Computed values

- manganese metavanadate (#15), (100)-oriented surface, O-terminated, with O, V and O beneath: r2SCAN+U displacement of surface oxygen atoms away from the middle of the slab 0.05 Å
- Ag2HgSnTe2S2 (C2), Ag vacancy: HSE06 E(-/0) - E_VBM 0.12 eV, E_CBM - E(-/0) 0.53 eV
- Bi2BaB4O10 (#14), Bi(Ba) center: r2SCAN with HSE06 band edges (remark: further charges may be stable) E(0/+) - E_VBM 2.83 eV, E_CBM - E(0/+) 1.86 eV
- Sn3Sr9O2 (#164), (0001)-oriented surface, Sr3Sn-terminated, with O, Sr3Sn and O beneath: r2SCAN mean of the two principal surface stresses (tension positive) 0.6 N/m
- silver hexafluoroantimonate (#206), self-trapped electron: r2SCAN polaron binding energy 0.32 eV, trap level below the conduction band edge 1.78 eV, strain energy of the distorted lattice 1.46 eV
- Rh2Ti2SbAs (#6), O(As) center, site 1a at 0.25 0 0.24, in the growth that favours it most: r2SCAN with HSE06 band edges (remark: further charges may be stable) E_f(q = 0, EF = E_VBM) 5.11 eV, E_f(q = -1, EF = E_VBM) 5.45 eV, E_f(q = -2, EF = E_VBM) 6.25 eV, E_f(q = -3, EF = E_VBM) 7.35 eV
- magnesium selenate (#63), Cr(Mg) center, in equilibrium with the phases into which the crystal would decompose: r2SCAN with HSE06 band edges E_f(q = +2, EF = E_VBM) -1.63 eV, E_f(q = +1, EF = E_VBM) -1.23 eV, E_f(q = 0, EF = E_VBM) 2.57 eV, E_f(q = -1, EF = E_VBM) 6.56 eV, E_f(q = -2, EF = E_VBM) 10.68 eV, E_f(q = -3, EF = E_VBM) 15.93 eV
- Sr2MgSb2 (Cmc21), Li on Sr's site, site 4a at 0 0.03 0: HSE06 E(-/0) - E_VBM 0.05 eV, E_CBM - E(-/0) 1.32 eV
- zinc-blende ZnTe, diffusion of interstitial Al, 1+ charge state: RPA+ on r2SCAN's orbitals (remark: this method missed its lab check) migration barrier in all three dimensions 1.00 eV
- TiBa4Sb4 (#137), Ti(i) center, in the growth that favours it most: r2SCAN+rVV10 with HSE06 band edges E_f(q = -2, EF = E_VBM) 4.73 eV
- orthorhombic neodymium gallate, neutral Vac(Nd) center, Nd-rich: r2SCAN formation energy 13.29 eV
- ordered inverse spinel zinc orthostannate (#91), Cl(O) center, site 8d at 0.01 0.26 0.76, in the growth that favours it most: r2SCAN with HSE06 band edges formation energy with the Fermi level at midgap 0.12 eV
- ordered CdSe0.75S0.25 (#31), H(i) center, in the growth that favours it most: r2SCAN+rVV10 with HSE06 band edges (remark: further charges may be stable) formation energy with the Fermi level at midgap 1.30 eV
- ordered CdTe0.25Se0.75 (#160), Li(Cd) center, site 3a at 0 0 0.75, in the growth that favours it most: r2SCAN+rVV10 with HSE06 band edges formation energy with the Fermi level at midgap 0.29 eV
- LiGaW2O8 (P2/c), Tb on Li's site, in the growth that favours it most: r2SCAN with HSE06 band edges formation energy with the Fermi level at midgap -1.08 eV
- sodium monophosphide (#19), Se(P) center, site 4a at 0.15 0.18 0.12: HSE06 (remark: further charges may be stable) E(0/+) - E_VBM 0.76 eV, E_CBM - E(0/+) 0.79 eV, E(-/0) - E_VBM 1.05 eV, E_CBM - E(-/0) 0.50 eV, E(3-/-) - E_VBM 1.47 eV, E_CBM - E(3-/-) 0.08 eV
- zinc-blende gallium arsenide, Cr(i) center: r2SCAN with HSE06 band edges (remark: further charges may be stable) E(+/2+) - E_VBM 0.11 eV, E_CBM - E(+/2+) 1.24 eV
- TlBiS2 (R-3m), Tl on Bi's site: r2SCAN+rVV10 with HSE06 band edges (remark: further charges may be stable) E(2-/0) - E_VBM 0.36 eV, E_CBM - E(2-/0) 0.47 eV
- β-GaS (P63/mmc), Ga vacancy: r2SCAN+rVV10 with HSE06 band edges E_ZPL (hole capture, initial charge -3) 2.05 eV, reorganisation energy λ for hole capture by a centre of charge -3 0.40 eV, average phonon energy for hole capture in charge state -3 22 meV, classical barrier for nonradiative hole capture in charge state -3 1.71 eV, Eem (radiative h⁺ capture, initial charge -3) 1.65 eV, spectral width of the emission at T = 300 K (h⁺ capture, initial q = -3) 0.35 eV
- CoW2B2 (#71), (001)-oriented surface, CoB2-terminated, with W beneath: r2SCAN electron work function 5.20 eV
- CsSmC2O6 (#15), Cs(i) center: r2SCAN with HSE06 band edges (remark: further charges may be stable) unpaired electron count at charge +1 0.00, unpaired electron count at charge 0 1
- MgCa4Si2N6 (#70), Vac(N) center, site 16f at 0.12 0.49 0.12: HSE06 E(-/0) - E_VBM 3.36 eV, E_CBM - E(-/0) 0.29 eV
- Ga5Y3 (#62), (110)-oriented surface, terminated by half a layer of Ga, with Y, Y, YGa, Ga, Ga, 2 Ga, Ga, Ga, YGa, Y, Y, 2 Ga and Y beneath: r2SCAN electron work function 3.66 eV
- scheelite-type barium molybdate, C(O) center: HSE06 (remark: further charges may be stable) E(-/0) - E_VBM 4.06 eV, E_CBM - E(-/0) 1.52 eV, E(2-/-) - E_VBM 4.35 eV, E_CBM - E(2-/-) 1.24 eV